{"compound": "Cs2Cu2ThTe4 (cesium copper thorium telluride)", "space_group": "C2/m", "method": "r2SCAN+rVV10 shifted to the HSE06 gap", "n(589 nm, E ⊥ ab)": 2.75, "index of refraction along b at a wavelength of 589 nm": 3.18, "refractive index n_a at 589 nm": 3.36}
{"compound": "Cs3AgSi4 (cesium silver silicide)", "space_group": "Pmmn", "method": "r2SCAN shifted to the HSE06 gap", "refractive index n_a at 589 nm": 2.96, "index of refraction along b at a wavelength of 589 nm": 3.01, "index of refraction along c at a wavelength of 589 nm": 3.70}
{"compound": "Sr2Cu(AsO4)2", "space_group": "C2/m", "method": "r2SCAN shifted to the HSE06 gap", "index of refraction along c at a wavelength of 589 nm": 1.66, "refractive index at 589 nm normal to the bc plane": 1.72, "index of refraction along b at a wavelength of 589 nm": 1.73}
{"compound": "Ca6N3I2Cl", "space_group": "P-3m1", "method": "r2SCAN shifted to the HSE06 gap", "n(E ⊥ c) at 589 nm": 2.25, "index of refraction along c at a wavelength of 589 nm": 2.30}
{"compound": "Ag2HgIrF8", "space_group": "P2/m", "method": "r2SCAN shifted to the HSE06 gap", "index of refraction at 589 nm along a principal axis tilted 40° from a": 1.83, "index of refraction along b at a wavelength of 589 nm": 2.32, "principal index of refraction at λ = 589 nm with vibration direction 44° from c": 3.19}
{"compound": "Y2CClF", "space_group": "P3m1", "method": "r2SCAN+rVV10 shifted to the HSE06 gap", "n(E ⊥ c) at 589 nm": 3.34, "index of refraction along c at a wavelength of 589 nm": 2.51}
{"compound": "KCr3S3", "space_group": "P63/m", "method": "r2SCAN shifted to the HSE06 gap", "n(E ⊥ c) at 589 nm": 2.64, "index of refraction along c at a wavelength of 589 nm": 4.61}
{"compound": "HgCdI2 (mercury cadmium iodide)", "space_group": "R3m", "method": "r2SCAN+rVV10 shifted to the HSE06 gap", "n(E ⊥ c) at 589 nm": 2.49, "index of refraction along c at a wavelength of 589 nm": 2.64}
{"compound": "BaPtWO6 (barium platinum tungsten oxide)", "space_group": "P312", "method": "r2SCAN shifted to the HSE06 gap", "n(E ⊥ c) at 589 nm": 2.33, "index of refraction along c at a wavelength of 589 nm": 2.07}
{"compound": "Ba2Ag2HfSe5", "space_group": "C2/m", "method": "r2SCAN+rVV10 shifted to the HSE06 gap", "index of refraction at 589 nm along a principal axis tilted 3° from a": 2.94, "index of refraction along b at a wavelength of 589 nm": 3.07, "index of refraction at 589 nm almost perpendicular to the ab-plane": 3.59}
{"compound": "NaGdO2", "space_group": "I41/amd", "method": "r2SCAN shifted to the HSE06 gap", "n(E ⊥ c) at 589 nm": 1.89, "index of refraction along c at a wavelength of 589 nm": 1.93}
{"compound": "NaPtUS3 (sodium platinum uranium sulfide)", "space_group": "Cmcm", "method": "r2SCAN shifted to the HSE06 gap", "refractive index n_a at 589 nm": 2.82, "index of refraction along b at a wavelength of 589 nm": 2.71, "index of refraction along c at a wavelength of 589 nm": 2.81}
{"compound": "C8H13ClN2O4Pd", "space_group": "P2_1/m", "method": "r2SCAN+rVV10 shifted to the HSE06 gap", "principal index of refraction at λ = 589 nm with vibration direction 46° from c": 1.57, "index of refraction along b at a wavelength of 589 nm": 1.70, "index of refraction at 589 nm along a principal axis tilted 39° from a": 1.76}
{"compound": "BaInBi", "space_group": "P3m1", "method": "r2SCAN+rVV10 shifted to the HSE06 gap", "n(E ⊥ c) at 589 nm": 4.24, "index of refraction along c at a wavelength of 589 nm": 3.45}
{"compound": "C14H17FN2O2S", "space_group": "P2_1", "method": "r2SCAN+rVV10 shifted to the HSE06 gap", "index of refraction along b at a wavelength of 589 nm": 1.69, "index of refraction at 589 nm along a principal axis tilted 3° from a": 1.73, "index of refraction at 589 nm almost perpendicular to the ab-plane": 1.86}
{"compound": "BiMoO4Br", "space_group": "C2/m", "method": "r2SCAN shifted to the HSE06 gap", "index of refraction along b at a wavelength of 589 nm": 2.13, "index of refraction along c at a wavelength of 589 nm": 2.27, "refractive index at 589 nm normal to the bc plane": 2.36}